First-principles data

tetragonal BaAgTeF [#129]; PBEsol; computed widest DOS gap near the Fermi level EF: 1.567 eV; computed E_LUMO − E_HOMO: 1.567 eV
tetragonal Ti4Ag3(1 1 0) surface [#139], 8.1 Å thick film; PET-OMat-S (machine-learned potential); surface energy γ: 1.57 J m-2
Ag2Cu3AuI8 [C2]; HSE06; computed electronic band gap: 0.00 eV
monoclinic Ni3PtPd3Al [#15]; PBEsol (remark: doubtful); magnetic moment per atom: 0.25 μB per atom
L10 FeNi [P4/mmm], (110) surface, 8.7 Å film; LDA; vacuum work function: 4.96 eV
rhombohedral In6NP4As [#146], neutral In vacancy (site 4 of 4), 24 atoms/cell; r2SCAN; mean radial displacement of the defect's first coordination shell (positive outward): -0.244 Å; max. displacement of host atoms: 0.249 Å
rhombohedral Ba2NiCu(11-20) surface [#160], 8.6 Å thick film; r2SCAN; average nearest-neighbour interatomic distance: 2.712 Å; slab thickness between the outermost nuclei: 6.675 Å; shortest interatomic distance d_min: 2.322 Å
CaMg14Zr [P-6m2]; HSE06; near-Fermi-level density of states (DOS, window half-width ≈ 0.4 eV): 0.448 states/eV per atom
tetragonal AuAgIn [#129]; MACE-MPA-0 (machine-learned potential); bulk modulus B: 76 GPa
SrSnS3 [Cmcm], As substituting for S (5-fold site), 1 in 18; PBEsol+D3(BJ); total spin magnetic moment of the cell: 1 μB; maximum local spin moment: 0.317 μB
orthorhombic Zr3GeO8 [#42], substitutional Br impurity at the O site (4-fold site), on 1 of 16 sublattice sites; rSCAN (remark: doubtful: it includes the strain energy of another functional's geometry); substitution energy E_sub: 6.83 eV
rhombohedral CuAg3Ge4P4S4 [#160]; PBEsol; second-order elastic constant C33: 144.8 GPa; second-order elastic constant C44: 28.50 GPa; Γ-point frequency of the computational cell's topmost phonon branch: 410.0 cm-1; mixing energy relative to CuGePS and AgGePS in the R3m structure: 11.61 meV atom⁻¹; polycrystalline Poisson's ratio ν (Hill average): 0.346; longitudinal wave velocity of the polycrystalline aggregate: 4.843 km s⁻¹
orthorhombic Ba2CdAsBi [#36]; HISS; computed minimum direct energy gap: 0.601 eV
tetragonal Fe3Co2Ni3(1 1 0) surface [#99], 5.2 Å thick film; GAM; vacuum work function: 4.39 eV
trigonal GST147, substitutional Pd impurity at the Sb site (site 2 of 2), on 1 of 16 sublattice sites; r2SCAN+rVV10; substitution energy E_sub: 0.32 eV
tetragonal CaPt3P [#107]; rev-vdW-DF2 (remark: doubtful: it includes the strain energy of another functional's geometry); E_f: -0.84 eV/atom